Computed values

We ran r2SCAN+rVV10 on La2Se2S [Cmc21] and found that its electron band mass is 0.48 mₑ.
When C10H19NO6 [P1] is calculated with r2SCAN+rVV10, the electron band mass is 2.30 mₑ.
When potassium tetrahydroborate (KBH<sub>4</sub>) [R-3m] is calculated with r²SCAN, the electron band mass is 0.63 mₑ.
We ran r2SCAN+rVV10 on C<sub>7</sub>H<sub>17</sub>NaO<sub>10</sub> [P2<sub>1</sub>] and found that its electron band mass is 9.00 mₑ.